Calculated properties

compound  space group  case  method  remark  surface energy [J/m²]
(100)-oriented Pt2Au surface  I4/mmm, no. 139  7.0 Å film  EAM (force field)  -  1.2
(110)-oriented Ta4WRu surface  P4/mmm, no. 123  4.5 Å film  MS-B86bl  doubtful: it includes the strain energy of another functional's geometry  2.8